First-principles data

1. clean W(110) surface, reaction Ru(EtCp)2 → Ru(EtCp)* + EtCp* (Ru(EtCp)2 = bis(ethylcyclopentadienyl)ruthenium) at a full inhibitor layer of acetic acid (bound by AcOH → C2H3O2* + ½ H2; 7.4 per nm²), less one molecule per cell,, 1.48 nm² surface unit cell, gas-phase pressure of 10 Pa: transition-state theory on r2SCAN+rVV10 (remark: not checked against measurements; from a constrained structure, not a true saddle; the final products' energy is unknown; the inhibitors move aside, over an unknown barrier; with estimated vibrations) log10 of the net rate per site in s⁻¹, ignoring competing reactions (150 °C) -108.4, log10 of the net rate per site in s⁻¹, ignoring competing reactions (250 °C) -88.0, log10 of the net rate per site in s⁻¹, ignoring competing reactions (350 °C) -74.1
2. methyl-terminated amorphous SiO2 with residual OH (2.8 Si-CH3 and 1.4 OH per nm²), a model of SiOCH, pentanenitrile adsorbed, supercell area of 1.45 nm²: r2SCAN+rVV10 (remark: not checked against measurements; one patch of a glass that a learned potential made; the slab may have a lower form) molecular adsorption energy (negative if bound) -0.90 eV
3. gaseous SnH(CF3), name: hydrido(trifluoromethyl)tin: ωB97M-V//ωB97X-D3(BJ) root-mean-square radius of the orbital emptied by vertical ionization 1.9 Å
4. CF3⁻ + SeCl fragmentation channel in DEA to gaseous Se(CF3)Cl: PBE0-D3(BJ)//ωB97X-D3(BJ) (remark: not checked against measurements) thermochemical threshold energy at 0 K 0.91 eV
5. Ge [Fd-3m], Sb on Ge's site at the extrinsic stacking fault on (111), charge +1: HSE06 on r2SCAN geometries (VASP) (remark: not checked against measurements) segregation energy (on the site nearest the fault plane, negative if bound) -0.023 eV, segregation energy (on the lowest site near the fault, negative if bound) -0.048 eV
6. polar orthorhombic (Pca21) HfO2 with Ba on 3.12% of the cation sites and compensating vacancies on 1.56% of the O sites, (001) film at -1% biaxial strain, one quasi-random Hf31BaO63 cell: r²SCAN (remark: not checked against measurements) lattice constant a 5.216 Å, lattice constant b 4.983 Å, lattice constant c 5.119 Å
7. coherently strained Au on Ir(110): rev-vdW-DF2 (remark: the same calculation in r2SCAN+rVV10 missed its lab check on wetting) energy per atom to add monolayer 1 from the unstrained bulk metal (negative if it wets) -0.63 eV, energy per atom to add monolayer 2 from the unstrained bulk metal -0.02 eV, energy per atom to add monolayer 3 from the unstrained bulk metal -0.01 eV, change in surface energy from the first monolayer, against the bulk metal -0.96 J/m², binding energy per atom of the first monolayer against free atoms (positive if bound) 4.00 eV, energy per atom to bury the first monolayer under the substrate's top layer 1.76 eV
8. RuAl (ruthenium aluminide) [Pm-3m], step (edge ∥ [011]) on the (100) surface (Al termination), unreconstructed, stoichiometric single-layer step, from vicinal (3 -1 1) with terrace width 6.3 Å, most stable edge termination in PBEsol at midpoint chemical potentials, its lowest-coordinated atom being 6-fold coordinated Al: GGA-PBEsol (remark: such dipoles came out smaller than the few measured ones) step dipole moment per period (positive if it lowers the work function) -0.679 D
9. amorphous multicomponent oxide with In, Ga and Zn cations in a mole ratio of 2:3:1, O atom (bonded to 2 Ga and 1 Zn; 2.40 Å from the defect) at an O vacancy holding one H (charge -1; as H on metal; the missing O was bonded to 1 In and 2 Ga; nearest metals Ga at 2.0 Å, In at 2.1 Å, Ga at 2.2 Å, Ga at 2.6 Å and Ga at 3.4 Å): r²SCAN (remark: such values missed their lab check; a learned potential made the glass; it may ionize in a larger cell; metals trap two of the electrons, and in HSE06 such forms are almost never as stable as charge +1) quadrupole coupling C_Q of ¹⁷O 5.02 MHz, field-gradient asymmetry η 0.80
10. In2O3 in the amorphous phase, In atom (bonded to 5 O at 2.09 to 2.32 Å), defect-free quenched configuration #2: LAK on r2SCAN geometries (remark: such values missed their lab check, which had only other elements; a learned potential made the glass) quadrupole coupling C_Q of ¹¹⁵In 237 MHz
11. monoclinic hafnium oxide, manganese dopant on a hafnium site, charge 0, spin 3/2, about C1 symmetry, nucleus: O with 1 Mn at 2.03 Å and 3 Hf at 2.16 to 2.27 Å, 2.03 Å from the atom with the most spin: HSE net p spin on the atom (in its PAW sphere) -0.029 electrons
12. aqueous cleavage of the P-O bond of PO(OH)2-OPO(OH)2 (a cluster model of phosphosilicate glass) by HF with H3O⁺, microsolvated by 3 additional H2O, c(preassociated etchant) = 1 mol/L, associative path: PBE0-D3(BJ)/SMD//B3LYP-D4 (remark: this method missed its lab check) Gibbs energy of the reactant complex relative to the separated reactants (25 °C) -21.9 kJ/mol, Gibbs energy of the first transition state relative to the separated reactants (P-F forms and 3 H transfers, 25 °C) 59.0 kJ/mol, Gibbs energy of the first intermediate relative to the separated reactants (adduct, 25 °C) 48.3 kJ/mol, Gibbs energy of the second intermediate relative to the separated reactants (adduct, 25 °C) 23.0 kJ/mol, Gibbs energy of the third transition state relative to the separated reactants (P-O breaks and H transfer, 25 °C) 28.2 kJ/mol, Gibbs energy of the product complex relative to the separated reactants (25 °C) -43.4 kJ/mol
13. reaction Ir(EtCp)(chd)* → Ir(chd)* + (EtCp)* on Ir(111), chd: 1,3-cyclohexadiene: harmonic transition-state theory on RPBE//rev-vdW-DF2 (remark: DFT didn't follow the whole path; the saddle is mainly another motion than the bond's breaking) log10 of the backward rate constant in s⁻¹ (300 °C, per site at unit coverages) -15.2, log10 of the reaction probability per collision from the gas (300 °C) -19.2
14. interstitial B at the coincidence interface of Si-terminated CoSi2(111) with Ru(0001), one solute atom per 0.86 nm², matched at 7:13 surface cells, rotated by 5.2°, Ru strained by 2% and 2%: RPBE (remark: the same calculation in r2SCAN missed its lab check; an idealized interface, with no sites tried inside the Ru; the conductor would break within itself first) Rice-Wang change in the work of separation per solute atom (negative if embrittling) (solute on the CoSi2 fracture surface) 0.98 eV
15. the gas-phase dissociation Y(MeCp)⁺ → Y⁺ + MeCp: ωB97M-V//ωB97X-D3(BJ) (remark: not checked against measurements; a ground state's spin is unsure; spin-contaminated) dissociation energy at 0 K 4.66 eV
16. OH-terminated amorphous Al2O3 (7.2 OH nm⁻²), surface O atom (bonded to 3 Al; accepting an H bond from O; 2.9 Å below the adsorbate-free surface's top heavy atom) beside intact adsorbed InMe3, coverage 0.90 × 10¹⁴ cm⁻²: PBEsol ΔSCF on r2SCAN+rVV10 geometries (remark: its lab check passed, but had no case like this; one small patch, and a learned potential made the glass; the surface is metastable, as it has a lower form; at best metastable, as a reacted form is lower; a bond of the surface opens) core-level O 1s binding energy (from the vacuum level of the adsorbate-free surface, calibrated to one measured line) 536.10 eV, core-level O 1s binding-energy shift (relative to the substrate's own line) 0.05 eV
17. Si(100)-(2×1), with one Cl on each dimer atom, reaction SiHCl3 → SiHCl2* + Cl* (opening one of the surface's Si-Si bonds), 1.18 nm² cell: ωB97M-V//r2SCAN+rVV10 (remark: not checked against measurements) reaction energy (from the separated reactants to the adsorbed products) 1.58 eV
18. gaseous InMe2(hfac), name: (hexafluoroacetylacetonato)dimethylindium: binary-encounter-Bethe (BEB) theory on Hartree-Fock orbitals with an ωB97M-V threshold (remark: not checked against measurements) peak total electron-impact ionization cross section 24.0 Å², electron energy at the peak of the ionization cross section 100 eV
19. amorphous oxide of Ga and Zn in the atomic ratio 1:2, O atom (neighbours Ga at 1.82 Å (which has 4 O), Zn at 2.00 Å (4 O), Zn at 2.09 Å (5 O), Ga at 2.14 Å (5 O); 3.15 Å from the defect) at an O vacancy holding two H (charge 0; as two H on metals; the missing O was bonded to 2 Ga and 1 Zn; nearest metals Ga at 1.8 Å, Zn at 2.0 Å, Zn at 2.5 Å, Zn at 2.6 Å and Zn at 3.5 Å): HSE06 ΔSCF on r2SCAN geometries (remark: not checked against measurements; a learned potential made the glass; includes a lasting rearrangement of the glass) core-level O 1s binding-energy shift (relative to its element's mean in the defect-free film) 0.09 eV
20. appearance of H⁺ from gaseous SnH2(AsH3) under electron impact (co-products: SnH(AsH3) + 2 e⁻): ωB97M-V//ωB97X-D3(BJ) (remark: not checked against measurements) thermochemical threshold energy at 0 K 16.15 eV
21. initially bare NiAl(110), after adsorbing 13.0 Cl per nm², 0.92 nm² cell: r2SCAN+rVV10 (remark: a rebuilt layer, which a real surface needn't reach; this method missed its lab check on level shifts) work function 6.26 eV, change in work function from the unmodified surface 1.38 eV
22. the reaction CH2C(C)CH2* + O* → CH2C(C)CH* + OH* on Ru(0001): rev-vdW-DF2 (remark: this method missed its lab check) activation barrier from the separately adsorbed reactants 1.70 eV
23. the gas-phase ion-pair formation e⁻ + AcOMe → OAc⁻ + CH3⁺ + e⁻, parent molecule: methyl acetate: B2GP-PLYP-D3(BJ)//ωB97X-D3(BJ) (remark: not checked against measurements) thermochemical threshold energy at 0 K 10.22 eV
24. wurtzite aluminum nitride, indium dopant on an aluminum site, direction-averaged, at a neutral defect density of 1e20 cm^-3: PBEsol (partly with r2SCAN force constants) + T-matrix and Boltzmann transport (remark: the same calculation in r2SCAN missed its lab check) lattice thermal conductivity at 300 K (with only the defect's mass change) 132 W/(m K), lattice thermal conductivity at 300 K (with only the defect's force-constant change) 233 W/(m K)